Computed values

Q: What does r2SCAN + one-dimensional multiphonon theory with HSE06 coupling give for Cu<sub>i</sub>-Sc<sub>Hf</sub> in baddeleyite-type hafnium oxide (μ<sub>tot</sub>(q = +1) = 1 μB, μ<sub>tot</sub>(q = 0) = 0 μB) (remark: the host also self-traps holes; from an extrapolated curve; such values missed their lab check badly, and real capture can be far faster)?
A: The direct MPE hole capture cross section at 300 K (initial charge 0) is 3.4e-16 cm².